DFT results

Q: What does DFT-PBEsol give for a freestanding sheet of NbSSe (strained +3% along both in-plane axes)?
A: The lowest ω_opt(Γ) (< 0 if imaginary) is 147.4 cm^-1.

Q: What does PBE+D3(BJ) give for TiSSe in P-3m1?
A: The ρ is 4.444 g cm⁻³, the avg. NN distance rNN is 2.467 Å, the length of lattice vector a is 3.381 Å, the lattice parameter c is 12.00 Å and the average distance from the Ti site to its 6 nearest neighbors is 2.495 Å.

Q: What does DFT-PBEsol give for Y2ScAlO6 in Fm-3m?
A: The calculated VBM–CBM gap is 2.53 eV.

Q: What does DFT-PBE give for KGdCr2O6 in P4/mmm (on the lattice of KGdMo2O6)?
A: The avg. NN distance rNN is 2.133 Å and the average distance from the Cr site to its 6 nearest neighbors is 1.996 Å.

Task: estimate the DFT-PBE result for orthorhombic Fe3Mo3ZrGe6 in Cmm2, no. 35 (remark: not the ground state).
Answer: E_form -0.20 eV atom⁻¹

Q: What does DFT-PBE give for CdZn2S3 in P3m1 (+3% uniaxial strain along [11-20], other dimensions held)?
A: The energy relative to the unstrained structure is 4.888 meV/atom and the uniaxial stress (tension positive) is 2.708 GPa.

Q: What does DFT-PBEsol give for a freestanding sheet of ReWS4?
A: The workfunction is 4.36 eV.

Q: What does DFT-PBE give for Ga2NP in R3m?
A: The ρ is 4.744 g cm⁻³, the avg. NN distance rNN is 2.089 Å, the length of lattice vector a is 3.559 Å, the lattice parameter c is 17.66 Å and the average distance from the P site to its 4 nearest neighbors is 2.299 Å.

Q: What does optB88-vdW give for a freestanding sheet of Ti3S5Se (fixed Hf3S5Se cell) (remark: doubtful)?
A: The CBM depth below vacuum is 5.70 eV.

Task: estimate the rev-vdW-DF2 result for tetragonal Co12WNbTa2 in I4/mmm, no. 139 (biaxially strained by +1.6% in the (001) plane, cell otherwise fixed).
Answer: N(E) within ~0.4 eV of EF 1.010 states/eV per atom

Task: estimate the DFT-r2SCAN result for tetragonal AuNa2KO2 in I4mm, no. 107 (remark: without LO-TO splitting).
Answer: highest optical phonon frequency at Γ 586 cm^-1

Experiment gives TiO2 (phase not stated) a band gap of 3.05 eV (at T above 800 K).
Task: estimate the DFT (LDA) result for monoclinic titania in C2, no. 5.
Answer: calculated VBM–CBM gap 3.59 eV

Task: estimate the DFT-PBEsol result for cubic InAu in Fm-3m, no. 225 (remark: doubtful).
Answer: mean carrier speed at the Fermi energy 13.04 10⁵ m/s

Q: What does DFT-PBEsol give for cubic PdCa in Pm-3m, no. 221 (fixed CaHg cell)?
A: The N(E) within ~0.2 eV of EF is 0.419 states/eV per atom.

Task: estimate the DFT-PBEsol result for LiBF4 in Cmcm (remark: doubtful).
Answer: hole conductivity effective mass (directional harmonic mean) 5.430 mₑ

Q: What does DFT-PBEsol give for trigonal PtTiRb4Br12 in P-3m1, no. 164 (biaxially strained by +1.6% in the (0001) plane, cell otherwise fixed)?
A: The calculated VBM–CBM gap is 1.34 eV.